Calculated properties

* H–Si(100)(2×1) with one Si–H bond per dimer atom, band of the Si-H stretch of SiH bonded to three Si (one mode per cell) at the reacting site after the step Si-H* + MoO2Cl2 → Si-MoO2Cl* + HCl, cell area 1.2 nm²: rev-vdW-DF2 (remark: not checked against measurements; the product may have lower forms) infrared band strength per cell for out-of-plane polarisation 6.8 km/mol
* reaction (Cp)* → cyclo[CCHCHCHCH]* + H* on Rh(111) precovered with 4.0 CO per nm², surface cell area 1.01 nm²: harmonic transition-state theory on optB88-vdW//rev-vdW-DF2 (remark: the same calculation in rev-vdW-DF2 missed its lab check on clean surfaces' barriers) 200 °C forward rate constant, log10(k/s⁻¹) 1.2, 300 °C forward rate constant, log10(k/s⁻¹) 3.3, 400 °C forward rate constant, log10(k/s⁻¹) 4.8, lg(k_rev/s⁻¹) at 300 °C, site-normalised, unit coverages 9.8
* dipolar dissociation (DD) channel e⁻ + FeOF → F⁻ + [FeO]⁺ + e⁻ (gas phase): PBE0-D3(BJ)//ωB97X-D3(BJ) (remark: not checked against measurements; a ground state's spin is unsure) thermodynamic threshold energy at 0 K 10.30 eV
* SiO₂/4H-SiC(112̄0) system with nitrogen incorporation, N atom (bonded to 3 Si at 1.76 to 1.79 Å; 1.8 Å from the defect's centre; 0.9 Å into the 4H-SiC from the interface) at a Si dangling bond (backed by two C and one N) (charge 0; spin moment 1 μB; 0.7 Å into the 4H-SiC from the interface) in a stack: PBEsol ΔSCF on HSE06 geometries (remark: atoms' shifts narrowly missed their lab check; one small model of the interface) initial-state N 1s binding energy shift relative to the same atom in the defect-free structure 0.07 eV, final-state relaxation contribution to the N 1s BE shift vs. the same atom with no defect -0.09 eV
* saddle point for the gas-phase NbF₅ + N₂H₄ → Nb(NH₂NH)F₄ + HF protonolysis reaction, on the singlet potential energy surface: ωB97X-D3(BJ) absolute value of the imaginary frequency 136 cm^-1, Hirshfeld fragment charge (first reactant) -0.23 e
* bare Ru(0001), reaction Hf(MeCp)2Me(OMe) → C14H19HfO* + H* (by C-H scission; Hf(MeCp)2Me(OMe) = methoxo(methyl)bis(methylcyclopentadienyl)hafnium) at a full inhibitor layer of pyridine (bound by pyridine → pyridine*; 2.5 per nm²), 1.57 nm² cell: optB88-vdW//r2SCAN+rVV10 (remark: not checked against measurements; the inhibitors move aside, over an unknown barrier) ΔE_TS (vs. separated reactants) 0.51 eV, E_TS − E_IS, with the adsorbed state as initial state (IS) 1.55 eV, ΔE_TS, inhibited minus uninhibited surface, each at its best site 2.09 eV, energy change of reaction from isolated reactants to adsorbed products -0.43 eV
* t-HfO₂:Al (P42/nmc) with 6.25% Al on the cation sublattice and 1.56% charge-compensating V_O on the O sublattice, ε_xx = ε_yy = -3% referred to the polar phase's (001) plane, this phase's own lowest-energy orientation, one SQS realization, Hf₃₀Al₂O₆₃: LDA (remark: the same calculation in r2SCAN+rVV10 missed its lab check; the tetragonal cell is distorted, and is tetragonal only on average) mean static dielectric constant at fixed strain 25.7, out-of-plane static k value at fixed strain (4-fold axis perpendicular to the film plane) 20.3, lowest principal static dielectric constant at constant strain 19.6, intermediate principal static dielectric constant (strain-clamped) 27.8, maximum principal static dielectric constant, strain-clamped 29.8
* bond-breaking step that turns adsorbed SiCl₂F into adsorbed SiClF plus chlorine adatom on Co/Si-terminated CoSi(100): RPBE//rev-vdW-DF2 (remark: not checked against measurements) Δ_rE for separately adsorbed species 0.30 eV
* amorphous InGaZnO4 of low density (5.53 g/cm³), O atom (neighbours Ga at 1.82 Å (which has 4 O), In at 2.07 Å (4 O), In at 2.20 Å (5 O); 2.48 Å from the defect) at interstitial H (charge -1; as H on metal; nearest metals In at 2.0 Å, In at 2.0 Å, Zn at 2.4 Å, Zn at 2.9 Å and In at 3.1 Å): LAK on r2SCAN geometries (remark: such values missed their lab check; a learned potential made the glass; usually not the lowest form at this charge) ¹⁷O C_Q 5.61 MHz, asymmetry parameter of the nuclear quadrupole interaction 0.15
* H adsorbed on free-standing single-layer 2H-WSe₂: HSE06 (remark: the same atoms are lower as another defect; not checked against measurements) binding energy of the free neutral atom to the sheet (positive if bound) 0.24 eV
* baddeleyite-type hafnium oxide, N-for-O substitution adjacent to a Sr-for-Hf substitution, defect charge +2, O site with CN = 3, C1 point symmetry: PBEsol at r2SCAN's lattice minimum N-O bond distance at the defect in the 96-site cell with one k-point 1.334 Å
* bond-breaking step that turns adsorbed SiI₂ into adsorbed SiI plus iodine adatom on Ni/Si-terminated NiSi(111): harmonic transition-state theory on optB88-vdW//rev-vdW-DF2 (remark: the same calculation in rev-vdW-DF2 missed its lab check on barriers; the surface itself rearranges; a bond is so stretched that an adsorbate may be little more than its pieces; the saddle has no imaginary mode on a rigid slab; the barrier may be too low, as DFT didn't follow the whole path) 200 °C forward rate constant, log10(k/s⁻¹) 11.6, 300 °C forward rate constant, log10(k/s⁻¹) 11.7, 400 °C forward rate constant, log10(k/s⁻¹) 11.8